Cmcm YSi(010) on P63/mmc MoSe2(0001) was studied in r²SCAN+rVV10 (remark: this method failed a lab check: work of separation), where its work of interfacial separation equals 1.10 J/m².
Within r²SCAN+rVV10, orthorhombic CuTe(001) on top of rhombohedral CdCl2(0001) (remark: this method failed a lab check: work of separation) is found to have a work of interfacial separation of 0.225 J/m².